Calculated properties

HSE06 + transition-state theory with r2SCAN prefactors predicts that H at an interstitial site in low-density amorphous InGaZnO$_{4}$, ρ = 4.75 g cm⁻³ (independent structural model 6 with 168 atoms) (remark: a learned potential made the glass; the activation energy is too high, to judge by measurements) has a log10 of the defect's diffusivity in cm²/s (charge +1, at 100 °C) of -20.8, a log10 of the defect's diffusivity in cm²/s (charge +1, at 200 °C) of -16.8, a log10 of the defect's diffusivity in cm²/s (charge +1, at 300 °C) of -14.2 and a log10 of the defect's diffusivity in cm²/s (charge +1, at 400 °C) of -12.3.
r2SCAN+rVV10 gives ZnEt2 adsorbed on α-cristobalite SiO2(101) with 2.4 OSiMe3 and 2.4 OH per nm² (non-dissociative adsorption, θ = 0.61 nm⁻²) (remark: distant slab atoms move, so it may depend on the cell's size; one of several forms of this termination) a deformation energy of the surface of 0.17 eV, a deformation energy of the adsorbate of 0.06 eV, an interaction energy of the deformed adsorbate and surface of -1.12 eV and a nonlocal dispersion term of the adsorption energy of -0.58 eV.